Calculated properties

Calculations on the reaction Hf(NMe2)4 → Hf(NMe2)3* + NMe2* (Hf(NMe2)4 = tetrakis(dimethylamido)hafnium) at a full inhibitor layer of methoxytrimethylsilane (bound by SiMe3(OMe) → SiC4H11O* + ½ H2; 2.7 per nm²) on bare W(110) (1.48 nm² cell, gas at 10 Pa) with transition-state theory on r²SCAN+rVV10 (remark: not checked against measurements; the inhibitors move aside, over an unknown barrier; with estimated vibrations) yield a log10(A / s⁻¹) for the reaction from the adsorbed state at 250 °C of 8.2 and a log k (base 10, k in s⁻¹) for the surface reaction from the adsorbed state at 250 °C of -11.1.
Calculations on the reaction [C4H10O3P]H* + MoO2Cl2 → [C4H10O3P]MoOCl2(OH)* at a full inhibitor layer of butylphosphonic acid (bound by BuPO3H2 → PC4H10O3* + ½ H2; 5.7 per nm²) on Ru(0001) (clean surface) (10 Pa gas pressure, 1.57 nm² cell) with transition-state theory on r²SCAN+rVV10 (remark: not checked against measurements; an inhibitor lifts off the surface, over an unknown barrier; an unconfirmed saddle; its electronic state is in doubt; the adsorbed precursor is ionized, so this holds only at about one per cell; the reference layer relaxed to a lower form; with estimated vibrations) yield a log10(A / s⁻¹) for the reaction from the adsorbed state at 400 °C of 12.3 and a log k (base 10, k in s⁻¹) for the surface reaction from the adsorbed state at 400 °C of 1.6.
With transition-state theory on r²SCAN+rVV10, we obtain for the reaction Mo(C6H6)2 → Mo(C6H6)* + C6H6 at a full inhibitor layer of bis(dimethylamino)dimethylsilane (bound by SiMe2(NMe2)2 + H* → SiC4H12N* + C2H7N; 1.8 per nm²) on amorphous Al2O3 with 7.2 OH per nm² (1.11 nm² cell, gas at 10 Pa) (remark: not checked against measurements; from a constrained structure, not a true saddle; one patch of a glass that a learned potential made; the slab has a lower form; with estimated vibrations) a log10(A / s⁻¹) for the reaction from the adsorbed state at 250 °C of 13.5 and a log k (base 10, k in s⁻¹) for the surface reaction from the adsorbed state at 250 °C of -2.2.
Calculations on the reaction MoCl5 → MoCl5* (between the inhibitors) at a full inhibitor layer of methanethiol (bound by MeSH → CH3S* + ½ H2; 6.2 per nm²) on TiN(100) (clean surface) (10 Pa gas pressure, 1.78 nm² cell) with transition-state theory on r²SCAN+rVV10 (remark: not checked against measurements; from a constrained structure, not a true saddle; its electronic state is in doubt; the adsorbed precursor is ionized, so this holds only at about one per cell; the top may be a constrained point on the way into the layer; with estimated vibrations) yield a log10(A / s⁻¹) for the reaction from the adsorbed state at 400 °C of 12.2 and a log k (base 10, k in s⁻¹) for the surface reaction from the adsorbed state at 400 °C of 9.5.
With transition-state theory on r²SCAN+rVV10, we obtain for the reaction Ru(chd)(CO)3 → Ru(chd)(CO)2* + CO (Ru(chd)(CO)3 = tricarbonyl(1,3-cyclohexadiene)ruthenium) at a full inhibitor layer of trimethoxy(propyl)silane (bound by Si(nPr)(OMe)3 + H* → SiC5H13O2* + CH4O; 2.8 per nm²) on amorphous SiO2 with 4.1 OH/nm² (10 Pa gas pressure, 1.45 nm² cell) (remark: not checked against measurements; from a constrained structure, not a true saddle; one patch of a glass that a learned potential made; the slab has a lower form; with estimated vibrations) a log10(A / s⁻¹) for the reaction from the adsorbed state at 250 °C of 13.9 and a log k (base 10, k in s⁻¹) for the surface reaction from the adsorbed state at 250 °C of -25.5.
With transition-state theory on r²SCAN+rVV10, we obtain for the reaction RuCpEt(CO)2 → Ru(C5H5)Et(CO)* + CO (RuCpEt(CO)2 = dicarbonyl(cyclopentadienyl)(ethyl)ruthenium) at a full inhibitor layer of acetic acid (bound by AcOH + NH2* → C2H3O2* + NH3; 4.3 per nm²), less one molecule per cell, on amorphous Si3N4 with 4.3 NH2 and 4.3 NH per nm² (1.16 nm² cell, gas at 10 Pa) (remark: not checked against measurements; an unconfirmed saddle; its edge-sharing tetrahedra may be unusually reactive; one patch of a glass that a learned potential made; the slab has a lower form; with estimated vibrations) a log10(A / s⁻¹) for the reaction from the adsorbed state at 250 °C of 13.5 and a log k (base 10, k in s⁻¹) for the surface reaction from the adsorbed state at 250 °C of -9.4.
Calculations on the reaction MoO2Cl2 → MoO2Cl* + Cl* at a full inhibitor layer of pyrrole (bound by pyrrole → C4H4N* + ½ H2; 4.6 per nm²) on Mo(110) (clean surface) (10 Pa gas pressure, 1.54 nm² cell) with transition-state theory on r²SCAN+rVV10 (remark: not checked against measurements; from a constrained structure, not a true saddle; the adsorbed precursor is ionized, so this holds only at about one per cell; the inhibitors move aside, over an unknown barrier; the top may be a constrained point on the way into the layer; with estimated vibrations) yield a log10(A / s⁻¹) for the reaction from the adsorbed state at 400 °C of 11.8 and a log k (base 10, k in s⁻¹) for the surface reaction from the adsorbed state at 400 °C of 10.3.
With transition-state theory on r²SCAN+rVV10, we obtain for the reaction C3H7Cl2Si* + H2O → C3H8Cl2OSi + H* at a full inhibitor layer of trichloro(propyl)silane (bound by Si(nPr)Cl3 + H* → SiC3H7Cl2* + HCl; 2.5 per nm²) on amorphous HfO2 with 6.7 OH/nm² (10 Pa gas pressure, 1.19 nm² cell) (remark: this method missed its lab check on layers' densities and losses; a higher saddle may lie on the way; a lower path may exist; one patch of a glass that a learned potential made; other bonds change too; with estimated vibrations) a log10(A / s⁻¹) for the reaction from the adsorbed state at 250 °C of 11.6 and a log k (base 10, k in s⁻¹) for the surface reaction from the adsorbed state at 250 °C of -3.6.
Calculations on the reaction Ru(tmm)(CO)3 → Ru(tmm)(CO)2* + CO* (Ru(tmm)(CO)3 = tricarbonyl(trimethylenemethane)ruthenium) at a full inhibitor layer of (dimethylamino)trimethylsilane (bound by SiMe3(NMe2) → SiC5H14N* + ½ H2; 2.0 per nm²), less one molecule per cell, on Co(0001) (clean surface) (10 Pa gas pressure, 1.47 nm² cell) with transition-state theory on r²SCAN+rVV10 (remark: not checked against measurements; from a constrained structure, not a true saddle; with estimated vibrations) yield a log10(A / s⁻¹) for the reaction from the adsorbed state at 250 °C of 13.1 and a log k (base 10, k in s⁻¹) for the surface reaction from the adsorbed state at 250 °C of 11.0.
Calculations on the reaction Ru(tmm)(CO)3 → Ru(CO)3* + tmm* (Ru(tmm)(CO)3 = tricarbonyl(trimethylenemethane)ruthenium) at a full inhibitor layer of benzotriazole (bound by benzotriazole → C6H4N3* + ½ H2; 4.7 per nm²) on Cu(111) (clean surface) (10 Pa gas pressure, 1.48 nm² cell) with transition-state theory on r²SCAN+rVV10 (remark: not checked against measurements; a surface atom is drawn up, over an unknown barrier; from a constrained structure, not a true saddle; its electronic state is in doubt; with estimated vibrations) yield a log10(A / s⁻¹) for the reaction from the adsorbed state at 250 °C of 13.3 and a log k (base 10, k in s⁻¹) for the surface reaction from the adsorbed state at 250 °C of -23.7.
With transition-state theory on r²SCAN+rVV10, we obtain for the reaction HfCl4 → HfCl3* + Cl* at a full inhibitor layer of aniline (bound by aniline + OH* → C6H6N* + H2O; 3.6 per nm²), less one molecule per cell, on native cobalt oxide, modelled as wurtzite CoO(0001) with 5.7 bridging OH/nm² (10 Pa gas pressure, 1.40 nm² cell) (remark: not checked against measurements; with estimated vibrations) a log10(A / s⁻¹) for the reaction from the adsorbed state at 250 °C of 13.1 and a log k (base 10, k in s⁻¹) for the surface reaction from the adsorbed state at 250 °C of 9.9.
With transition-state theory on r²SCAN+rVV10, we obtain for the reaction Ru(tmm)(CO)3 → Ru(tmm)(CO)2* + CO (Ru(tmm)(CO)3 = tricarbonyl(trimethylenemethane)ruthenium) at a full inhibitor layer of (dimethylamino)trimethylsilane (bound by SiMe3(NMe2) + H* → SiC3H9* + C2H7N; 3.4 per nm²) on amorphous TiO2 with 4.1 OH/nm² (10 Pa gas pressure, 1.46 nm² cell) (remark: not checked against measurements; a higher saddle may lie on the way; an unconfirmed saddle; one patch of a glass that a learned potential made; with estimated vibrations) a log10(A / s⁻¹) for the reaction from the adsorbed state at 250 °C of 12.7.